Calculated properties

Task: estimate the r2SCAN+rVV10 result for amorphous Ta65Zr27Si8 oxide (remark: a learned potential made the glass).
Answer: ε∞ 4.34 and total static dielectric constant 20.4

Q: What does r2SCAN+rVV10 give for amorphous AsSbSe (atomic ratio As:Sb:Se = 33:26:41) (remark: a learned potential made the glass)?
A: The ε∞ is 12.3 and the total static dielectric constant is 24.4.

Q: What does r2SCAN+rVV10 give for amorphous Si22.2Na15.6Li6.7O55.6 (remark: a learned potential made the glass)?
A: The ε∞ is 2.25 and the total static dielectric constant is 6.36.

Q: What does r2SCAN+rVV10 give for amorphous B49C24H17N10 at 2.634 g/cm³ (remark: a learned potential made the glass; the glass is under strong stress)?
A: The ε∞ is 11.5 and the total static dielectric constant is 17.7.

Q: What does r2SCAN+rVV10 give for amorphous Zr28.8Al5.5O65.8 (remark: a learned potential made the glass)?
A: The ε∞ is 4.38 and the total static dielectric constant is 21.6.

Q: What does r2SCAN+rVV10 give for amorphous Al12Ti4.6Te18.7O64.7 (remark: a learned potential made the glass)?
A: The ε∞ is 4.03 and the total static dielectric constant is 16.6.

Task: estimate the r2SCAN+rVV10 result for amorphous Al37.1Mg3.7O59.3 (remark: a learned potential made the glass).
Answer: ε∞ 2.82 and total static dielectric constant 9.36

Task: estimate the r2SCAN+rVV10 result for amorphous Ta58Bi34Ti8 oxide (remark: a learned potential made the glass).
Answer: ε∞ 4.64 and total static dielectric constant 24.4

Task: estimate the r2SCAN+rVV10 result for amorphous Sn25.6W4.2Ga2.6O67.6 (remark: a learned potential made the glass).
Answer: ε∞ 4.12 and total static dielectric constant 13.7

Q: What does r2SCAN+rVV10 give for amorphous GeAsS (atomic ratio Ge:As:S = 10:32:58) (remark: a learned potential made the glass)?
A: The ε∞ is 5.66 and the total static dielectric constant is 7.80.

Q: What does r2SCAN+rVV10 give for amorphous GeSbTeSe (atomic ratio Ge:Sb:Te:Se = 13:15:48:24) (remark: a learned potential made the glass)?
A: The ε∞ is 13.2 and the total static dielectric constant is 28.0.

Q: What does r2SCAN+rVV10 give for amorphous Si31.1B10.4O20.5N38.1 (remark: a learned potential made the glass)?
A: The ε∞ is 3.24 and the total static dielectric constant is 6.05.